DFT results

- electron-impact dissociative attachment of PdO(OH) gas forming Pd(OH) and O⁻: CCSD(T)//ωB97X-D3(BJ) (remark: not checked against measurements) thermodynamic energy threshold E_thr at 0 K 1.44 eV
- polar o-Hf0.5Zr0.5O2 with 6.25% of the cations replaced by Ti, film orientation (111), biaxial strain +1%, one Hf15Zr15Ti2O64 SQS, switching path: uniform, via Pbcm, oxygen through the cation planes: HSE06 on r2SCAN+rVV10 geometries computed Eg (at the transition state) 4.67 eV
- the gas-phase reaction WHCl4 → WCl3 + HCl: transition-state theory on PBE0-D3(BJ) (remark: not checked against measurements; the products need a change of spin) log10 of the HPL rate constant k∞ in s⁻¹ at 200 °C -5.9, log10 of the HPL rate constant k∞ in s⁻¹ at 300 °C -2.4, log10 of the HPL rate constant k∞ in s⁻¹ at 400 °C 0.1
- the Ru vacancy on Al/Ru-terminated Os2Al3-type Ru2Al3(112), ideal cut, lowest-energy termination: DFT-r2SCAN (remark: this method missed its lab check on pure metals' adatoms; a lower path may exist; uses lower magnetic states in which it wasn't relaxed; this ideal face wouldn't be stable in equilibrium) migration energy perpendicular to [-110] 3.81 eV
- gas-phase protolysis NiCp2 + HCl → NiCpCl + CpH: transition-state theory with Eckart tunneling on ωB97M-V//ωB97X-D3(BJ) (remark: this method missed its lab check on rates; part of the path wasn't followed, so the barrier may be higher) log₁₀[k∞(100 °C)/(cm³ molec⁻¹ s⁻¹)] -20.4, log₁₀[k∞(200 °C)/(cm³ molec⁻¹ s⁻¹)] -18.6, log₁₀[k∞(300 °C)/(cm³ molec⁻¹ s⁻¹)] -17.5, log₁₀[k∞(400 °C)/(cm³ molec⁻¹ s⁻¹)] -16.6
- the aqueous cleavage of the Si-O bond of Si(OH)2-O in the ring Si(OH)2O(SiH2O)3 (a cluster model of SiO2) by HF2⁻, 3 further explicit waters, etchant at 1 mol/L, associative path: PBE0-D3(BJ)/SMD//B3LYP-D4 (remark: this method missed its lab check) largest free energy barrier at 25 °C measured from the reactants or any preceding minimum 50.2 kJ mol⁻¹, common logarithm of the transition-state theory (TST) rate per bond per second in 1 molar etchant at 25 °C 4.0
- [Ce(H3SiO4)(H2O)7]2+ (solvent: water), dodecahedral, doublet, ligand bound by 1 O, protonated at O ×3; ligand, in any protonation state: silicate: B3LYP-D4/C-PCM with no outer waters bond length r(O-H) at the H bearing the most positive charge 0.970 Å, ZPE 558.9 kJ mol⁻¹, co-ordination number of the cerium centre 8
- V-phase Sc2AlSi2, relaxed using the r2SCAN functional: DFT-r2SCAN vF (Fermi-surface average) 5.02 ×10⁵ m/s
- amorphous In-Ga-Zn oxide (In:Ga:Zn = 1:1:2), In atom (bonded to 5 O; to 6 O without the defect; 2.48 Å from the defect) at an O vacancy holding two H (charge 0; as two H on metals; the missing O was bonded to 3 In and 1 Zn; nearest metals In at 2.1 Å, Zn at 2.3 Å, In at 2.5 Å, In at 2.6 Å and Zn at 3.4 Å): DFT-r2SCAN (remark: not checked against measurements; a learned potential made the glass; includes a lasting rearrangement of the glass; with the core hole its sign may differ) ΔEB(In 1s, initial state) with respect to the pristine-film In average 0.21 eV, initial-state indium 1s core-electron binding energy minus that of the same atom without the defect -0.02 eV
- w-aluminum nitride, C in an interstitial position, most stable geometry for each charge state: DFT-r2SCAN (remark: not checked against measurements) relaxation volume (charge state +2, electron reservoir at the VBM) 12.8 Å^3, charge-state +2 relaxation volume, Fermi level pinned to the conduction band edge 26.3 Å^3, strain derivative of the defect formation energy, dE_f/dε, for biaxial tension in the (001) plane, q = +2, EF at the VBM 1 meV/%, strain sensitivity of the charged-state formation energy at the VBM, q = +2, uniaxial tensile stress along [100], signed per unit tensile strain 0 meV/%
- HfSiO4 [I41/amd], vacancy of O next to a vacancy of O, charge -3, spin 1/2, about C1 symmetry, nucleus: Si with 3 O at 1.71 to 1.75 Å, 2.66 Å from the atom with the most spin: DD-PBE0 on HSE06 geometries local spin population from Voronoi analysis 0.112 electrons
- clean Si(100)-p(2×2) with buckled dimers, As atom (bonded to 3 H, and to Si of the surface) of intact adsorbed AsH3, adsorption density 0.85 nm⁻²: PBEsol ΔSCF on r2SCAN+rVV10 geometries (remark: not checked against measurements; at best metastable, as a reacted form is lower) As 3d5/2 XPS peak shift in binding energy, referenced to As with 3 bonded H neighbours in AsH3 vapour -0.47 eV
- tetragonal (P42/nmc) HfO2 with La on 3.12% of the cation sites and F on 1.56% of the anion sites, stress-free, one quasi-random Hf31LaO63F cell: DFT-HSE06 (remark: not checked against measurements; the tetragonal cell is distorted, and is tetragonal only on average) computed Eg (counting any defect levels) 6.28 eV
- low-density amorphous InGaZnO4 (4.75 g/cm³), Zn atom (neighbours O at 1.89, 1.95, 1.99 and 2.10 Å; nearest metal In at 2.98 Å; 3.66 Å from the defect) at an O vacancy holding two H (charge +1; as two H on metals; the missing O was bonded to 2 In and 1 Ga; nearest metals Ga at 1.7 Å, In at 2.0 Å, In at 2.4 Å, Ga at 3.3 Å and Zn at 3.9 Å): DFT-r2SCAN (remark: a learned potential made the glass; the structure isn't a minimum in HSE06; this form is never the stable one in HSE06) Ns↑ − Ns↓ in the atom's PAW sphere 0.000 electrons, atomic p spin population (PAW sphere) 0.002 electrons, d-projected spin population within the atomic PAW sphere 0.004 electrons
- polar o-Hf0.5Zr0.5O2 with 6.25% of the cations replaced by Ge, (111) film, 0% biaxial strain, one Hf15Zr15Ge2O64 SQS: DFT-r2SCAN (remark: not checked against measurements) mean static k value at fixed strain 25.4, out-of-plane static dielectric constant at fixed strain 26.4, ⟨ε∞⟩ 4.82, clamped static relative permittivity along a (long axis) 19.9, static dielectric constant along b at fixed strain 28.4, ε33^S (static, polar axis c) 28.0
- gas-phase reaction TeMe(OiPr) → TeMe + OiPr: PBE0-D3(BJ) (remark: not checked against measurements; spin-orbit coupling is treated only roughly) bond dissociation enthalpy, ΔH_298 204.8 kJ mol⁻¹, molar reaction entropy Δ_rS_m at 298 K and 1 bar 162 J/(mol K)
- the gas-phase dissociative ionization e⁻ + Cu(acac)(C2H4) → Cu(C2H4) + acac⁺ (rearranged) + 2 e⁻, acac: acetylacetonato: B2GP-PLYP-D3(BJ)//ωB97X-D3(BJ) (remark: not checked against measurements) thermodynamic energy threshold E_thr at 0 K 13.33 eV
- amorphous oxide with a metal composition of In:Ga:Zn = 1:3:2, O atom (bonded to 1 In and 3 Zn; 3.31 Å from the defect) at an O vacancy (charge 0; the missing O was bonded to 2 In, 1 Ga and 1 Zn; nearest metals In at 1.4 Å, Ga at 1.6 Å, In at 2.5 Å, Zn at 2.6 Å and Ga at 3.7 Å): HSE06 on r2SCAN geometries (remark: such values missed their lab check; a learned potential made the glass) ¹⁷O quadrupolar coupling constant C_Q -3.12 MHz
- gaseous AlCl2(NMe2), name: dichloro(dimethylamido)aluminium: ωB97M-V//ωB97X-D3(BJ) (remark: not checked against measurements) adiabatic ionization energy 8.41 eV, adiabatic EA 0.59 eV, vertical electron detachment energy of the anion 1.68 eV
- h-BN-like GaN with 16.7% B substitution on the cation sublattice, layers constrained to be planar, -2% biaxial strain relative to the wurtzite phase's (0001) plane, one Ga40B8N48 SQS cell: DFT-r2SCAN (remark: not checked against measurements) a lattice parameter 3.015 Å, c-axis lattice parameter 5.877 Å
- H-terminated Si(001)-(2×1) with a nearby top-layer Sn atom (one atom, nearest equivalent site not bonded to the reaction site), reaction H* + H* → H2(g) (recombinative desorption) at neighbouring atoms of two dimers in one row (Si-H and Si-H), lateral cell area of 2.36 nm²: r2SCAN+rVV10 (remark: not checked against measurements) net reaction energy to the desorbed, separated products 2.31 eV, energy change of reaction up to the adsorbed products 2.27 eV, product desorption energy 0.04 eV
- hydroxylated α-cristobalite SiO2(101) (single silanols, 4.9 OH/nm²), C atom (in C9H16HfN2; bonded to 2 H and N) of the adsorbed product of the step O-Hf(C5H5)(NMe2)2* + H → O-Hf(C5H5)(NMe2)(NMeCH2)* + H2 (earlier: HfCp(NMe2)3 binds at O-H and loses NMe2 as HNMe2), adsorption density 0.61 nm⁻²: r2SCAN on r2SCAN+rVV10 geometries (remark: the product may have lower forms) Q_Bader of C (ground state) 0.44 e, Bader charge on core-ionised C, counting the hole's positive charge -0.61 e, ground-state μ_spin(C) 0.36 μB, C local spin moment in the core-ionized state 0.27 μB, core-hole-induced increase in the adsorbate's Bader electron count (overestimates CT) 0.10
- dissociative ionization of gaseous TeCl(SH) into Te(SH) + Cl⁺ + 2 e⁻ by electron impact: CCSD(T)//ωB97X-D3(BJ) (remark: not checked against measurements) thermodynamic energy threshold E_thr at 0 K 15.46 eV
- TaF5 adsorbate on a hydroxylated TiO2(001) anatase surface with a terminal OH coverage of 4.7 per nm², intact molecule, surface coverage 0.78 nm^-2: RPBE-D3//r2SCAN+rVV10 (remark: not checked against measurements; partly dissociated, with a bond stretched by over 18%; the real surface's reconstruction is left out; counts from the monomer, though the vapour can be largely dimers; a bond of the surface opens) binding energy to the surface (negative if bound) -1.34 eV
- reaction Ti(CH3CH(CH3)O)4(NH)* → Ti(CH3CH(CH3)O)4* + NH* on N/Ti-terminated TiN(100): optB88-vdW//rev-vdW-DF2 (remark: the same calculation in rev-vdW-DF2 missed its lab check; the barrier may be too low, as DFT didn't follow the whole path) forward activation barrier from the adsorbed reactant 1.67 eV
- reaction HMe-amd* → Me-amd* + H* on Si-terminated CoSi2(111), HMe-amd: N,N'-dimethylacetamidine, Me-amd: N,N'-dimethylacetamidinate: r2SCAN+rVV10//rev-vdW-DF2 (remark: not checked against measurements) ΔrE for separately adsorbed species -0.58 eV
- monoclinic HfO2 [P21/c], C on O's site next to interstitial Li, in its lowest form at each charge: DFT-r2SCAN (remark: the supercell may bias an open shell's anisotropy; not checked against measurements) lowest eigenvalue of the elastic dipole tensor in charge state 0 (positive for lattice expansion) 3.8 eV, second-largest principal component of the elastic dipole tensor for charge state 0 (positive if the defect expands the lattice) 6.4 eV, highest principal component of the elastic dipole tensor, P_max (charge state 0, positive for expansion of the host) 15.6 eV
- the gas-phase reaction WF4Cl2 → WF3Cl2 + F: a collision-limit estimate on ωB97M(2)//PBE0-D3(BJ) (remark: not checked against measurements) log10 k∞ (s⁻¹), upper bound, 200 °C -28.0, log10 k∞ (s⁻¹), upper bound, 300 °C -19.9, log10 k∞ (s⁻¹), upper bound, 400 °C -14.2
- Al (aluminum) [#225], self-supporting film (orientation (111), thickness 0.69 nm), thickness: 3 atomic layers, top-side adsorbate: ordered Cl at 7.3 atoms/nm², temperature: 300 K, transport direction: [1-21]: DFT-r2SCAN (remark: not checked against measurements; partly reconstructed from the ideal cut; the adsorbed atoms are so close that they probably repel and overlap) G_ball/W (ΔEF = -0.2 eV) 12.4 G₀/nm, G_ball/W (ΔEF = -0.1 eV) 12.5 G₀/nm, G_ball/W (ΔEF = +0.1 eV) 13.5 G₀/nm, G_ball/W (ΔEF = +0.2 eV) 13.7 G₀/nm
- reaction EtCpH* → (EtCp)* + H* on Al/Ni-terminated NiAl(110), EtCpH: 1-ethylcyclopentadiene: optB88-vdW//rev-vdW-DF2 (remark: not checked against measurements) ΔrE for separately adsorbed species -0.04 eV
- the intermediate in the aqueous cleavage of the Si-Si bond of SiH(SiH3)2-SiH3 (a cluster model of silicon) by HF with acetic acid, 3 further explicit waters, etchant at 1 mol/L, its parts already together, associative path; at this point: adduct: B3LYP-D4/C-PCM Si-Si bond distance (bond to the leaving group) 2.468 Å, length of the new Si-F bond 1.943 Å, angle between the newly bound group and the leaving group at the reaction center 175 deg
- gas-phase dissociative ionization e⁻ + SnEtCl → SnCl + C2H5⁺ + 2 e⁻: ωB97M-V//ωB97X-D3(BJ) (remark: not checked against measurements) thermodynamic energy threshold E_thr at 0 K 10.15 eV